{"compound": "NbMn3Pt12", "space_group": "P4/mmm", "method": "r2SCAN meta-GGA", "ΔEf [eV atom⁻¹]": -0.58}
{"compound": "Yb2MnS4", "space_group": "Fd-3m", "method": "r2SCAN meta-GGA", "unscreened Drude plasma energy [eV]": 0.91, "lowest plasmon frequency [eV]": 17.70, "total solar absorptance of an opaque surface [%]": 80, "luminous transmittance of a 10 nm thick film [%]": 89, "⟨ε2^inter⟩ (800–2500 nm)": 7.0}
{"compound": "AgMnSeF2", "space_group": "P4/mmm", "method": "r2SCAN meta-GGA", "magnetization M [μ_B/atom]": 0.87}
{"compound": "Ba2AlSb2", "space_group": "Ibam", "method": "r2SCAN+rVV10", "volume [Å³ per atom]": 36.1}